crystal & case & functional & remark & segregation energy from its most stable site in bulk Rh (negative if bound) [eV] \\
\hline
lateral Cl transport along the coincidence interface of the (111) face of Rh with the Si-terminated (111) face of 3C-SiC & matched at 4:3 surface cells, rotated by 30°, SiC strained by 0.7% and 0.7% & RPBE & the same calculation in r2SCAN missed its lab check; an idealized interface & -1.09 \\
S diffusion along the coincidence interface of Rh(111) with bcc Ta(110) & matched at 6:5 surface cells, rotated by 19.5°, Ta strained by -0.4% and -2.4% & DFT-PBEsol & the same calculation in r2SCAN missed its lab check; an idealized interface; may depend on the cell's width; metastable, as the host can rebuild around the defect; the defect probably lies lower away from the interface & -1.07 \\
sulfur interfacial diffusion at the coincidence-lattice interface of Rh(111) against O-terminated SiO$_2$ α-quartz (0001) & matched at 13:4 surface cells, rotated by 13.9°, SiO2 strained by -1.5% and -1.5% & DFT-PBEsol & the same calculation in r2SCAN missed its lab check; an idealized interface & -1.96 \\
Be atom migration along the coincidence-matched Rh(111)/TiN(111) heterointerface with Ti-terminated TiN & matched at 16:13 surface cells, rotated by 13.9°, TiN strained by -0.4% and -0.4% & DFT-r2SCAN & this method missed its lab check; an idealized interface; metastable, as the host can rebuild around the defect & -0.05 \\